Calculated properties

crystal; symmetry; theory; remark; mixing enthalpy with respect to I4/mcm Al2Cu and I4/mcm Al2Ir [meV/atom]
Al8Cu3Ir; P422; PET-OMAD-S (machine-learned potential); doubtful: the cell and its end members may not have kept one structure; 2.244